CCrTi (space group #189) was studied in r2SCAN (remark: metallic, and in good metals electrons carry most of the heat), where its ratio of bulk modulus to shear modulus equals 1.34, its longitudinal elastic wave velocity (vl) equals 9.13 km/s, its transverse sound velocity equals 5.59 km/s, its Debye-averaged speed of sound equals 6.17 km/s, its Debye temperature (ΘD) equals 848 K and its amorphous limit of the lattice thermal conductivity equals 2.4 W/mK.